Simulation summary

When the cleavage by aqueous HF2⁻ of the Si–N bond in the hydrogen-rich nitride or polysilazane cluster model SiH(NH2)2-NHSiH3 (with 3 extra explicit water molecules and 1 M etchant, via an associative route) is calculated with LC-ωPBE-D3(BJ)/SMD//B3LYP-D4 (remark: this method missed its lab check; the change with temperature is unreliable; probably overstates the barrier, as another protonated group would leave first; ωB97M-V's Si-N barriers are far below those from measured etch rates), the decadic logarithm of the Eyring–Polanyi rate per bond in s⁻¹ at 80 °C with etchant at 1 mol dm⁻³ is 2.1.

We ran r2SCAN-D4/SMD//B3LYP-D4 on the aqueous cleavage of the Si-O bond of Si(NH2)3-OSiH3 (a cluster model of silicon oxynitride) by water (3 further explicit waters, in pure water, associative path) (remark: this method missed its lab check; the change with temperature is unreliable; probably overstates the barrier, as another protonated group would leave first) and found that its per-bond log10 TST rate (rate in s⁻¹) in water alone at T = 80 °C is 1.6 and its per-bond log10 TST rate (rate in s⁻¹) in water alone at T = 160 °C is 3.4.

When H3O⁺-assisted hydrolysis of the Zr–N bond of Zr(OH)3-NHZr(OH)3 (a model cluster for the oxidized zirconium nitride surface) in water (extra explicit H2O: 3, etchant: 1 mol/L, reaction type: hydrolysis) is calculated with r2SCAN-D4/SMD//B3LYP-D4 (remark: this method missed its lab check; the change with temperature is unreliable; rough, as its top isn't a saddle; the metal has fewer neighbors than in many solids, so may react far more easily than its film; the metal may hold too few waters; ωB97M-V's barriers on metals are below measured ones; forms with a further bridge, which can be much lower, were left out), the decadic logarithm of the Eyring–Polanyi rate per bond in s⁻¹ at 80 °C with etchant at 1 mol dm⁻³ is 5.7 and the decadic logarithm of the Eyring–Polanyi rate per bond in s⁻¹ at 160 °C with etchant at 1 mol dm⁻³ is 7.1.

When Ge-O bond breaking by OH⁻(aq) in GeO2 modeled as a GeCl3-OGeH3 cluster (with 3 extra explicit water molecules and 1 M etchant, via an associative route) is calculated with ωB97M-V/C-PCM//B3LYP-D4 (remark: this method missed its lab check; the change with temperature is unreliable), the decadic logarithm of the Eyring–Polanyi rate per bond in s⁻¹ at 80 °C with etchant at 1 mol dm⁻³ is 4.7.